Simulation summary

amorphous InGaZnO_x (In/Ga/Zn molar ratio 1/3/2), Zn atom (bonded to 3 O; to 4 O without the defect; 2.65 Å from the defect) at an O vacancy (charge 0; the missing O was bonded to 2 Ga and 1 Zn; nearest metals Ga at 1.5 Å, Ga at 1.8 Å, Zn at 2.7 Å, Ga at 3.4 Å and Zn at 3.5 Å); r2SCAN meta-GGA (remark: such values missed their lab check; a learned potential made the glass); ⁶⁷Zn quadrupolar coupling constant C_Q: 52.7 MHz; electric-field-gradient (EFG) asymmetry η: 0.07
pristine NiAl(110), Cl atom (bonded to In) of intact adsorbed InCl3, adsorption density 1.08 nm⁻²; r2SCAN ΔSCF on r2SCAN+rVV10 geometries (remark: not checked against measurements); initial-state contribution to the chlorine 2p3/2 chemical shift from chlorine bonded to indium in InCl3 vapour, corrected by adding the adsorbate-free substrate's work function: -1.13 eV
lone aluminum (Al) atom on free-standing monolayer h-BN with a six-atom vacancy (one ring) singly H-terminated at each of 6 rim atoms; rev-vdW-DF2 on r2SCAN+rVV10 geometries (remark: not checked against measurements); barrier to cross the sheet from its landing position: 1.04 eV
single Mo adatom on a coherently strained Cu bilayer on a substrate of Ru(0001); transition-state theory on PBEsol with r2SCAN+rVV10's prefactor (remark: not checked against measurements; the adatom is metastable, as it's lower once it enters or rearranges the surface; functionals disagree on its spin; the added element's arrangement is assumed); per-path rate constant for hopping in the lowest-barrier direction at 25 °C: 1.7e+08 s⁻¹; per-path rate constant for hopping in the lowest-barrier direction at 100 °C: 1.3e+09 s⁻¹; per-path rate constant for hopping in the lowest-barrier direction at 250 °C: 1.3e+10 s⁻¹; per-path rate constant for hopping in the lowest-barrier direction at 400 °C: 4.5e+10 s⁻¹
Al(C2H5)3Cl adsorbed on θ-CuAl2(001) with Al termination; rev-vdW-DF2; q_Bader(ads): -0.94 e; adsorbate-induced work function change, one adsorbate per 1.46 nm²: 0.28 eV; highest harmonic wavenumber of the adsorbate: 2994 cm-1
pristine TiN(100), reaction [C6H13S]* + MoCl5 → Cl* + [C6H13S]MoCl4 at a full inhibitor layer of hexanethiol (bound by HexSH → C6H13S* + ½ H2; 5.6 per nm²), less one molecule per cell,, lateral cell area: 1.78 nm²; rev-vdW-DF2//r2SCAN+rVV10 (remark: not checked against measurements; from a constrained structure, not a true saddle; the products lie above the transition state); TS energy relative to separated reactants: -0.07 eV
β-Si3N4 [#176], O_N, charge -2, spin 1/2, on the N site with 3 Si at a mean 1.74 Å, about C1 symmetry, nucleus: O with 2 Si at 1.65 to 1.68 Å, part of the defect, 1.65 Å from the atom with the most spin; HSE06 hybrid DFT (remark: this charge is never the stable one); principal component of A(¹⁷O) with the smallest absolute value: 0.23 MHz; principal component of A(¹⁷O) with the second-largest magnitude: 2.74 MHz; largest-magnitude principal value of the ¹⁷O hyperfine tensor: -22.3 MHz; core spin-polarisation contribution to A_iso(¹⁷O): 6.35 MHz
3C-SiC:P (F-43m, [P] = 1.8×10²¹ cm⁻³, 3.7% of Si sites), neutral dopants in a periodic supercell, undoped r2SCAN lattice parameters, without SOC; HSE06 on r2SCAN geometries (remark: this method missed its lab check); calculated host band gap change from the same number of free electrons alone (jellium countercharge, no dopant atoms): -0.076 eV; electron optical mass in the jellium-doped pure host at equal carrier density: 0.363 m_e; unscreened plasma energy ħω_p of the undoped host at the same electron density in jellium: 2.61 eV
bare a-InGaZnO4, surface Zn atom (bonded to 3 O, and to Cl of the adsorbate; 1.5 Å below the adsorbate-free surface's top heavy atom; one of 2 alike) beside reacted HCl (split into Cl (on Zn) and H (on O)), adsorption density 0.86 nm⁻²; PBEsol ΔSCF on r2SCAN+rVV10 geometries (remark: its lab check passed, but had no case like this; one small patch, and a learned potential made the glass; its calibration, in a metal, may not carry over; other products may be lower); Zn 2p3/2 BE (vs. E_vac of the adsorbate-free surface, one-point calibration to experiment): 1027.35 eV
otherwise hydrogen-terminated Si(001) 2x1 surface, reaction SiH2* → Si* + H2(g) (elimination from an adsorbed fragment; the group's H leaves with one of its own H atoms) bridging neighbouring atoms of two dimers in one row (Si and Si), 2.36 nm² slab cell; RPBE//r2SCAN+rVV10 (remark: not checked against measurements); forward activation energy: 1.86 eV; reverse barrier from the adsorbed products: 0.79 eV
gas-phase ion-pair formation e⁻ + Ta(O)Me2 → TaMe2⁺ + O⁻ + e⁻; ωB97M-V//ωB97X-D3(BJ) (remark: not checked against measurements); thermochemical reaction threshold ΔE(0 K): 13.31 eV
SiCl3F* → SiCl3* + F* on the Si-terminated Mo5Si3(110) surface; rev-vdW-DF2 (remark: this method missed its lab check); E_a from the adsorbed reactant: 0.84 eV; apparent activation energy relative to the gas-phase reactant: 0.46 eV
gas-phase reaction GaMe2(OiPr) + NH3 → GaMe2(NH2) + iPrOH; PBE0-D3(BJ) (remark: not checked against measurements; the saddle lies below the separated products; the reactants first form a complex; the barrier from the reactants' complex may be much higher); one-step barrier height in enthalpy at 298 K with respect to the free reactants: -25.7 kJ mol⁻¹; entropy of the transition state relative to the separated reactants at 298 K and 1 bar, single step: -164 J/(mol K)
HfSiO4 [I41/amd], Si on Hf's site, charge -1, spin 1/2, about C1 symmetry, nucleus: O with 2 Si at 1.65 to 1.75 Å and 1 Hf at 2.35 Å, 1.75 Å from the atom with the most spin; PBEsol on HSE06 geometries; isotropic ¹⁷O hyperfine constant A_iso: -77.0 MHz; A_dip(¹⁷O) (A∥ = A_iso + 2A_dip): -7.34 MHz; ¹⁷O NQCC: -4.68 MHz; Voronoi atomic spin population ρ: 0.050 electrons
methyl-functionalized amorphous SiO2 (model of SiOCH) with 2.8 Si-CH3/nm² and 1.4 OH/nm², reaction O-[C4H12NSi]* + Ru(acac)3 → O-Ru(acac)2* + [C4H12NSi]acac (Ru(acac)3 = tris(acetylacetonato)ruthenium) at a full inhibitor layer of bis(dimethylamino)dimethylsilane (bound by SiMe2(NMe2)2 + H* → SiC4H12N* + C2H7N; 0.7 per nm²), lateral cell area: 1.45 nm²; HSE06-D3(BJ)//r2SCAN+rVV10 (remark: not checked against measurements; one patch of a glass that a learned potential made; the slab may have a lower form); ΔE_rxn (separated reactants → adsorbed products): 0.06 eV; reaction energy including product desorption, relative to the separated reactants: 1.75 eV
OH* on Co/Si-terminated CoSi2(110); rev-vdW-DF2 (remark: this method missed its lab check); E_form using H2O gas and H2 gas as references: -1.02 eV
aqueous conversion of [In(C2H4NO2)(H2O)4]²⁺ (octahedral, singlet, ligand bound by 1 amine N and 1 carboxyl O) to [In(C2H4NO2)(H2O)5]²⁺ (capped trigonal prismatic, singlet, ligand bound by 1 amine N and 1 carboxyl O), balanced by liquid water; ligand, in any protonation state: glycinate; ωB97M-V/SMD//B3LYP-D4 with 12 explicit outer waters and a learned potential's vibrations (remark: not checked against measurements; unsure by about 10 kJ/mol); standard-state Gibbs free energy change (25 °C): 19.0 kJ mol⁻¹
amorphous HfO2 with 6.7 OH per nm², reaction MoO2Cl2 → MoO2Cl* + Cl* at a full inhibitor layer of ethanol (bound by EtOH + OH* → C2H5O* + H2O; 5.9 per nm²), 1.19 nm² cell; rev-vdW-DF2//r2SCAN+rVV10 (remark: not checked against measurements; one patch of a glass that a learned potential made); TS energy relative to separated reactants: 0.83 eV; reaction barrier from the adsorbed state: 1.29 eV; change in transition-state energy due to the inhibitor (inhibited − uninhibited, most favorable site on each): 2.17 eV; ΔE_rxn (separated reactants → adsorbed products): 0.73 eV
AlN, Vac_N–Mg_Al complex, ground-state structure at each charge state q; HSE06 hybrid DFT (remark: not checked against measurements); V_rel (q = +2, E_F = VBM): 11.2 Å³; relaxation volume ΔV_rel of the +2 charge state, Fermi energy at the conduction band edge: 25.2 Å³; dΔE_f/dε for (001) in-plane biaxial strain (positive in tension), q = +2, ε_F = 0 at the VBM: -75 meV/%; dE_f/dε for uniaxial stress ∥ [100] (ε > 0 in tension, q = +2, E_F = E_VBM, min. over orientations): -43 meV/%; maximum strain derivative of the defect formation energy over orientations, uniaxial tension along [100], charge state +2, Fermi level at the VBM: -18 meV/%
reactant complex of the gas-phase abstraction Co(tmeda)Cl2 + H → Co(tmeda)Cl + HCl, triplet; tmeda: tetramethylethylenediamine; PW6B95-D3(BJ)//ωB97X-D3(BJ) (remark: not checked against measurements); relative enthalpy ΔH at 298 K (isolated reactants taken as zero): -87.2 kJ mol⁻¹
Ir [#225], unsupported (111) film with a thickness of 1.78 nm, made, 8 atomic layers thick, top surface covered by an ordered hydrogen overlayer at 7.8 atoms nm⁻², T = 300 K, current ∥ [1-21]; PBEsol on rescaled r2SCAN geometries (remark: not checked against measurements); ballistic electrical conductance per unit transverse length: 33.3 G₀/nm; G_ballistic/A: 1.46 ×10¹⁵ S/m²; ballistic G/A as a fraction of the bulk value: 0.719; conductivity relative to bulk at the same constant relaxation time: 0.565; ballistic conductance relative to the clean film along the same crystal direction: 0.869
AlMe3 adsorbed on bare hexagonal La2O3(0001), molecular adsorption, coverage 0.83 nm⁻²; ωB97M-V//r2SCAN+rVV10 (remark: not checked against measurements; counts from the monomer, though the vapour can be largely dimers); ΔE_ads (negative means binding): -2.56 eV
monoclinic ZrO2 [P21/c], Ir on Zr's site; r2SCAN meta-GGA; nearest-neighbour distance d_NN of Ir (neighbour: O), charge +3: 1.88 Å; displacement of Ir from the lattice site in charge state +3: 0.05 Å; nearest-neighbour distance d_NN of Ir (neighbour: O), charge -1: 2.01 Å; displacement of Ir from the lattice site in charge state -1: 0.30 Å; nearest-neighbour distance d_NN of Ir (neighbour: O), charge -3: 2.00 Å; displacement of Ir from the lattice site in charge state -3: 0.93 Å
gaseous CrH, name: chromium monohydride; B2GP-PLYP-D3(BJ)//ωB97X-D3(BJ) (remark: not checked against measurements; a ground state's spin is unsure); adiabatic electron affinity: 0.37 eV; VDE of the anion: 0.39 eV
the aqueous oxidation of the Ga-As bond of Ga(OH)2(H2O)-AsH2 (a cluster model of GaAs) by HO2⁻, 3 further explicit waters, etchant at 1 mol/L, multistep oxidation; r2SCAN-D4/SMD//B3LYP-D4 (remark: this method missed its lab check; includes the metal's uptake of water; the metal may hold too few waters); G_rel of the product complex (25 °C, reference: infinitely separated reactants): -355.8 kJ mol⁻¹
alpha-Al2O3 [R-3c], Ru on Al's site, in its lowest form at each charge; HSE06 hybrid DFT (remark: the supercell may bias an open shell's anisotropy; not checked against measurements); dΔE_f/dε for (001) in-plane biaxial strain (positive in tension), q = +1, ε_F = 0 at the VBM: -65 meV/%; dE_f/dε for uniaxial stress ∥ [100] (ε > 0 in tension, q = +1, E_F = E_VBM, min. over orientations): -32 meV/%; maximum strain derivative of the defect formation energy over orientations, uniaxial tension along [100], charge state +1, Fermi level at the VBM: -6 meV/%
gas-phase dissociation MoO2MeCl → Mo(O)MeCl + O; B2GP-PLYP-D3(BJ)//ωB97X-D3(BJ) (remark: not checked against measurements); BDE at 0 K: 6.73 eV
180-degree domain wall lying in the (110) plane of tetragonal BaTiO3, in-plane strain η_1 = η_2 = -1.5% (Voigt), polar axis along 3; LDA on r2SCAN+rVV10 geometries (remark: not checked against measurements; may not be converged with the cell's length); Peierls barrier of the domain wall per unit area: 61.4 mJ/m²
otherwise clean Si(001)-2×1, reaction H* + Cl* → HCl(g) (recombinative desorption) at the two atoms of one dimer (Si-H and Ge-Cl), 2.36 nm² cell; RPBE//r2SCAN+rVV10 (remark: r2SCAN+rVV10 missed its lab check on barriers; no saddle was found); forward activation energy: 1.68 eV
the Σ9 (114)[1-10] symmetric tilt grain boundary in bcc W, pulled along its normal at 0 K with the lateral lattice held, 34-site bicrystal 4.5 Å across at its narrowest with boundaries 13 Å apart, 450 eV cutoff, strain counted from the clean bicrystal's length; r2SCAN meta-GGA (remark: not fully relaxed); largest inscribed sphere radius at 15% strain, with atoms treated as points: 2.7 Å; largest lateral slip between neighbouring atoms (at 15% strain): 0.4 Å
amorphous InGaZnO_x (In/Ga/Zn molar ratio 3/1/2), Zn atom (neighbours O at 1.88, 1.97 and 2.04 Å; nearest metal Zn at 2.82 Å; 2.09 Å from the defect) at an O vacancy (charge +1; the missing O was bonded to 1 In, 1 Ga and 2 Zn; nearest metals Zn at 2.1 Å, Zn at 2.1 Å, In at 2.5 Å, Ga at 2.9 Å and Ga at 3.2 Å); r2SCAN meta-GGA (remark: not checked against measurements; a learned potential made the glass; it may ionize in a larger cell; the isotropic part lacks core polarization; this form is never the stable one in HSE06); ⁶⁷Zn isotropic hf coupling: 161 MHz; ⁶⁷Zn hyperfine coupling A_xx (smallest-magnitude principal value): 154 MHz; ⁶⁷Zn hyperfine principal value (intermediate in magnitude): 155 MHz; zinc-67 principal hyperfine parameter A of largest magnitude: 174 MHz
B–Mo pair (neutral atoms, isolated), lowest state found, a positive value means Mo is the positive end of the dipole; scalar-relativistic r2SCAN; net electric dipole at a pair distance of 1.5 Å: 4.25 D; net electric dipole at a pair distance of 1.6 Å: 4.26 D